Q: What does r2SCAN+rVV10 give for InGaSe3 in C2/m?
A: The atomic volume is 25 Å^3/atom.

Task: estimate the harmonic phonons (r2SCAN+U, with PBEsol+U's Born charges) result for CuCo3O4 in I4/mcm.
Answer: minimum Γ-point optical phonon frequency using r2SCAN with a Hubbard U correction (imaginary modes negative) 138 1/cm, r2SCAN+U maximum zone-center phonon frequency without the nonanalytic correction 530 1/cm, lowest vibrational frequency among modes that double the unit cell (r2SCAN with Hubbard U, negative for an unstable mode) 98 1/cm, lowest phonon frequency ω_min in r2SCAN+U (negative if imaginary, otherwise set to 0) 0 1/cm, upper limit of the r²SCAN+U phonon spectrum 556 1/cm and centroid of the r2SCAN+U phonon DOS 295 1/cm

Q: What does Boltzmann equation in PET-MAD, on a structure that the potential relaxed and DFT didn't give for ScSbO4 in Cmmm (temperature: 300)?
A: The average κ_L at 300 K (MLIP, BTE) is 32.42 W m-1 K-1, the BTE-calculated κ_latt in the direction of easiest heat flow at 300 K (ML interatomic potential) is 49.19 W m-1 K-1, the lattice thermal conductivity along the least conductive direction at 300 K (BTE, machine-learned potential) is 18.43 W m-1 K-1, the κ_L anisotropy (max/min) at 300 K from the phonon BTE with an ML potential is 2.67, the mean lattice contribution to the thermal conductivity at 300 K with all elements monoisotopic (Boltzmann equation, machine-learnt potential) is 32.61 W m-1 K-1 and the mean ratio of phonon linewidth to phonon frequency at 300 K from the Boltzmann equation with MLIP force constants is 1.00 %.

Task: estimate the the bands' velocities (r2SCAN, with PBEsol's spin-orbit correction) result for CsZn2Bi2 in I4/mmm (spin-orbit: if heavy).
Answer: Drude plasma frequency from r2SCAN, SOC-corrected where applicable 3.31 eV